{"compound": "hydrogen interstitial near the heterointerface of an amorphous Al2O3 film on amorphous InGa3Zn2O8", "system": "amorphous InGa3Zn2O8 layer, 1.4 Å away from interface 2, bonded to 1 oxygen when the charge is +1 and to 2 gallium when it is -1", "method": "r2SCAN", "remark": "one site in one model; one charge is only metastable; the same calculation in HSE06 missed its lab check", "trap energy E_T − E_V for the +1/0 transition, with respect to the a-InGa3Zn2O8 valence band [eV]": 4.28}